r2SCAN+rVV10 run on W/Al(111) (single adatom, 1.5% biaxial compression) (remark: this method missed its lab check on metal adatoms; one such structure, met by chance) finished: adsorption energy from the free atom, once it has entered or rearranged the surface = -7.187 eV
r2SCAN+rVV10 run on a single Ir adatom at a close-packed step of Ag(100) (remark: this method missed its lab check on metal adatoms; one such structure, met by chance) finished: adsorption energy from the free atom, once it has entered or rearranged the surface = -5.152 eV
RPBE run on lone Ta adatom at a step of Ni(100) whose edge runs along a close-packed row (remark: the same calculation in r2SCAN+rVV10 missed its lab check on metal adatoms; one such structure, met by chance) finished: adsorption energy from the free atom, once it has entered or rearranged the surface = -7.695 eV
PBEsol run on lone Ni adatom at a step of V(110) whose edge runs along a close-packed row (remark: the same calculation in r2SCAN+rVV10 missed its lab check on metal adatoms; one such structure, met by chance) finished: adsorption energy from the free atom, once it has entered or rearranged the surface = -6.025 eV
r2SCAN+rVV10 run on lone Re ad-atom on Au(100) (remark: this method missed its lab check on metal adatoms; one such structure, met by chance) finished: adsorption energy from the free atom, once it has entered or rearranged the surface = -4.541 eV
r2SCAN+rVV10 run on single Os atom adsorbed on monolayer 1T-PtSe₂ (remark: this method missed its lab check on metal adatoms; functionals disagree on its spin; one such structure, met by chance) finished: adsorption energy from the free atom, once it has entered or rearranged the surface = -5.377 eV
PBEsol run on lone Fe ad-atom on Hf(0001) (remark: the same calculation in r2SCAN+rVV10 missed its lab check on metal adatoms; functionals disagree on its spin; one such structure, met by chance) finished: adsorption energy from the free atom, once it has entered or rearranged the surface = -5.573 eV
r2SCAN+rVV10 run on a single V adatom on bare GaN(10-10) (remark: this method missed its lab check on metal adatoms; a lower site may have been missed; functionals disagree on its spin; one such structure, met by chance) finished: adsorption energy from the free atom, once it has entered or rearranged the surface = -4.889 eV
r2SCAN+rVV10 run on one Nb adatom at the A step of Cu(111), the step with a square microfacet (remark: this method missed its lab check on metal adatoms; one such structure, met by chance) finished: adsorption energy from the free atom, once it has entered or rearranged the surface = -4.969 eV
r2SCAN+rVV10 run on single Si adatom on 4H-SiC(0001), with one H on each top Si atom (remark: not checked against measurements; one such structure, met by chance) finished: adsorption energy from the free atom, once it has entered or rearranged the surface = -2.922 eV